First-principles data

GeC (space group P2/m), neutral missing germanium atom (v_Ge) (site 1 of 2), 32-atom cell, Ge-rich; rVV10; defect formation enthalpy ΔHf 2.03 eV
LaPt (space group Cmcm), neutral missing lanthanum atom (v_La), 24-atom cell, La-rich; PET-MAD-S 1.6 (machine-learned potential); defect formation enthalpy ΔHf 3.34 eV
NaSrCuF6 (space group P312), neutral missing fluorine atom (v_F), 27-atom cell, from the pure elements; r²SCAN+rVV10; defect formation enthalpy ΔHf 2.62 eV
Ta3WSe8, neutral missing tantalum atom (v_Ta) (site 1 of 3) in a sheet, 36-atom cell, from the pure elements; r²SCAN+SOC (remark: doubtful: it includes the strain energy of another functional's geometry); defect formation enthalpy ΔHf 5.06 eV
Hf3TiC2N2 (space group P4/mmm), neutral missing titanium atom (v_Ti), 32-atom cell, from the pure elements; PET-OMat-S (machine-learned potential); defect formation enthalpy ΔHf 3.60 eV
Ga5Al2P7 (space group R3m), neutral interstitial lithium (Li_i), 42-atom cell, from the pure elements; PBEsol; defect formation enthalpy ΔHf 0.53 eV
K2AgVCl6 (space group P-3m1), neutral K vacancy, 30-atom cell, from the pure elements; SevenNet-0 (machine-learned potential); defect formation enthalpy ΔHf 3.12 eV
HfIrCoAl (space group F-43m), neutral missing iridium atom (v_Ir), 32-atom cell, from the pure elements; r2SCAN (remark: doubtful); defect formation enthalpy ΔHf 3.08 eV